Simulation summary

At the hybrid DFT (HSE06) level, triclinic W$_2$Mo$_2$Ni (P1) shows a computed band gap of 0.00 eV.
According to DFT (r2SCAN), LaAgZn2 (Fm-3m) (on the lattice of ZrAgZn2) has a reflectance at 589 nm of 55.87 %, a refractive index at 589 nm of 3.254, an extinction coefficient at 589 nm of 3.376, a refractive index at 193 nm of 2.314 and an extinction coefficient at 193 nm of 1.925.